Calculated properties

| Formula | Case | Functional | Remark | m*_opt (electrons) [m_e] | Unscreened free-carrier plasma energy [eV] |
|---|---|---|---|---|---|
| Bi-substituted Si₃Ge (P-4m2, 3.12% of Ge atoms replaced, dopant density 3.8×10²⁰ cm⁻³) | ordered alloy, neutral dopants in a periodic supercell, undoped r2SCAN lattice parameters, without SOC | TASK on r2SCAN geometries | the same calculation in HSE06 missed its lab check; the sampled k-points may miss some valleys | 0.415 | 1.12 |
| HfS₂:Cl (space group P-3m1) with Cl substituting 1.04% of S, [Cl_S] = 3.1×10²⁰ cm⁻³ | layered bulk, neutral dopants in a periodic supercell, undoped r2SCAN+rVV10 lattice parameters, without SOC | TASK on r2SCAN+rVV10 geometries | the same calculation in HSE06 missed its lab check | 0.707 | 0.778 |
| I-doped SnO₂ (P42/mnm, 3.12% of O sites substituted, 1.7×10²¹ cm⁻³) | supercell with periodic neutral dopants, lattice constants from r2SCAN for the undoped host, m site, no spin-orbit | HSE06 on r2SCAN geometries | this method missed its lab check; the host is distorted throughout the cell; another form is close in energy, and other methods may prefer it | 0.450 | 2.30 |
| InSb (F-43m) with Se replacing 6.25% of the Sb atoms (9.0×10²⁰ cm⁻³) | periodically repeated neutral impurity, at the pure host's r2SCAN+rVV10 lattice constants, SOC not included | TASK on r2SCAN geometries | the same calculation in HSE06 missed its lab check; the sampled k-points may miss some valleys | 0.228 | 2.33 |
| rutile GeO₂ (P42/mnm) with Sb/(Sb+Ge) = 4.17% (1.5×10²¹ cm⁻³) | periodically doped with neutral impurities, r2SCAN cell parameters from before doping, excluding SOC | HSE06 on r2SCAN geometries | this method missed its lab check | 0.444 | 2.15 |
| Sn-substituted BAs (F-43m, B-site dopant fraction 6.25%, dopant concentration 2.3×10²¹ cm⁻³) | periodically doped with neutral impurities, r2SCAN cell parameters from before doping, excluding SOC | TASK on r2SCAN geometries | the same calculation in HSE06 missed its lab check | 0.393 | 2.83 |
| MgZnO₂ (space group 26, Pmc2₁) with an Si concentration of 6.6×10²⁰ cm⁻³ on Mg sites (3.12% of them) | ordered alloy, neutral dopants in a periodic supercell, undoped r2SCAN lattice parameters, without SOC | r2SCAN | the same calculation in HSE06 missed its lab check | 0.505 | 1.90 |
| cubic SiC (3C, F-43m) with 3.12% of the silicon atoms replaced by selenium (1.5×10²¹ cm⁻³) | neutral dopants in a periodic supercell, lattice constants fixed at the undoped r2SCAN values, -43m site symmetry, without SOC | HSE06 on r2SCAN geometries | this method missed its lab check; another form is close in energy, and other methods may prefer it; the mass is rough, as the band is strongly mixed | 0.476 | 2.96 |